Simulation summary

Crystal	Case	Method	Remark	Result
CH2CH* → C2H2* + H* on the Mo/Si-terminated (110) surface of tetragonal MoSi2	-	rev-vdW-DF2	this method missed its lab check	activation barrier relative to the adsorbed reactant 0.29 eV
adsorbate-free Si(100) with p(2×2) dimer buckling	reaction SiHCl3 → SiHCl2* + Cl*, 1.18 nm² cell, gas at 10 Pa	transition-state theory on optB88-vdW//r2SCAN+rVV10	r2SCAN+rVV10 missed its lab check on sticking probabilities; a lower path may exist	log10 of the net rate per site in s⁻¹ at 150 °C, for this reaction in the absence of competing ones 2.7; log10 of the net rate per site in s⁻¹ at 250 °C, for this reaction in the absence of competing ones 2.2; log10 of the net rate per site in s⁻¹ at 350 °C, for this reaction in the absence of competing ones 1.8; log10 of the net rate per site in s⁻¹ at 450 °C, for this reaction in the absence of competing ones 1.6